Computed values

SiGeO4 (P2_1, #4) ((4,4) superlattice) was studied in DFT-HSE06, where its mean distance from Si to its 4 nearest neighbours equals 1.610 Å and its mean distance from Ge to its 4 nearest neighbours equals 1.735 Å. SiGeS2Se2 (C2/m) (2 + 2 superlattice) was studied in r²SCAN+D3(BJ), where its mean distance from Si to its 4 nearest neighbours equals 2.215 Å and its mean distance from Ge to its 4 nearest neighbours equals 2.289 Å.